Simulation summary

θ-Al2O3 (C2/m), Ga on Al's site next to a vacancy of O, in its lowest form at each charge; DD-r²SCAN (remark: not checked against measurements); lowest eigenvalue of the elastic dipole tensor in charge state -2, with the Fermi level at the VBM (positive for lattice expansion) 9.9 eV; second-largest principal value of the elastic dipole tensor Pij at q = -2 with the Fermi level at the valence band edge (positive sign for expansion) 10.2 eV; P1 in the -2 charge state for EF = Ev (elastic dipole principal values ordered P1 ≥ P2 ≥ P3, positive for dilatation of the crystal) 18.4 eV
wurtzite GaN, (Ca_Ga–H_i) defect complex, lowest-energy configuration for each charge state; HSEsol (remark: not checked against measurements); lowest eigenvalue of the elastic dipole tensor in charge state +1, with the Fermi level at the VBM (positive for lattice expansion) 14.0 eV; second-largest principal value of the elastic dipole tensor Pij at q = +1 with the Fermi level at the valence band edge (positive sign for expansion) 19.0 eV; P1 in the +1 charge state for EF = Ev (elastic dipole principal values ordered P1 ≥ P2 ≥ P3, positive for dilatation of the crystal) 19.4 eV
low quartz (SiO2), (P_Si–V_Si) defect complex, lowest-energy configuration for each charge state; HSE06 (remark: the supercell may bias an open shell's anisotropy; depends on the cell's size; not checked against measurements); lowest eigenvalue of the elastic dipole tensor in charge state 0 (positive for lattice expansion) -25.8 eV; intermediate principal elastic dipole component, charge 0 (sign convention: positive = expansive) 1.9 eV; elastic dipole tensor, max. principal value (q = 0, > 0 for expansion) 10.1 eV
m-HfO2, (Sc_Hf–W_Hf) defect complex, lowest-energy configuration for each charge state; HSE06 (remark: the supercell may bias an open shell's anisotropy; not checked against measurements); lowest eigenvalue of the elastic dipole tensor in charge state 0 (positive for lattice expansion) -8.5 eV; intermediate principal elastic dipole component, charge 0 (sign convention: positive = expansive) -6.2 eV; elastic dipole tensor, max. principal value (q = 0, > 0 for expansion) -4.9 eV
monoclinic ZrO2 (P21/c), Cl on O's site next to Sc on Zr's site, in its lowest form at each charge; HSE06 (remark: the supercell may bias an open shell's anisotropy; unreliable, as a carrier is only weakly bound; not checked against measurements); lowest eigenvalue of the elastic dipole tensor in charge state -1, with the Fermi level at the VBM (positive for lattice expansion) 2.5 eV; second-largest principal value of the elastic dipole tensor Pij at q = -1 with the Fermi level at the valence band edge (positive sign for expansion) 10.2 eV; P1 in the -1 charge state for EF = Ev (elastic dipole principal values ordered P1 ≥ P2 ≥ P3, positive for dilatation of the crystal) 19.0 eV
4H-SiC (P63mc, #186), (B_Si–Be_Si) defect complex, lowest-energy configuration for each charge state; r2SCAN (remark: the pair may not be bound; not checked against measurements); lowest eigenvalue of the elastic dipole tensor in charge state -2, with the Fermi level at the VBM (positive for lattice expansion) -12.2 eV; second-largest principal value of the elastic dipole tensor Pij at q = -2 with the Fermi level at the valence band edge (positive sign for expansion) -10.6 eV; P1 in the -2 charge state for EF = Ev (elastic dipole principal values ordered P1 ≥ P2 ≥ P3, positive for dilatation of the crystal) -2.7 eV
wurtzite AlN, (S_N–V_Al) defect complex, lowest-energy configuration for each charge state; DD-r²SCAN (remark: not checked against measurements); lowest eigenvalue of the elastic dipole tensor in charge state -2, with the Fermi level at the VBM (positive for lattice expansion) 1.4 eV; second-largest principal value of the elastic dipole tensor Pij at q = -2 with the Fermi level at the valence band edge (positive sign for expansion) 24.4 eV; P1 in the -2 charge state for EF = Ev (elastic dipole principal values ordered P1 ≥ P2 ≥ P3, positive for dilatation of the crystal) 26.5 eV
hafnon (HfSiO4), (F_O–N_O) defect complex, lowest-energy configuration for each charge state; r2SCAN (remark: the supercell may bias an open shell's anisotropy; not checked against measurements); lowest eigenvalue of the elastic dipole tensor in charge state +1, with the Fermi level at the VBM (positive for lattice expansion) -0.3 eV; second-largest principal value of the elastic dipole tensor Pij at q = +1 with the Fermi level at the valence band edge (positive sign for expansion) 5.6 eV; P1 in the +1 charge state for EF = Ev (elastic dipole principal values ordered P1 ≥ P2 ≥ P3, positive for dilatation of the crystal) 10.7 eV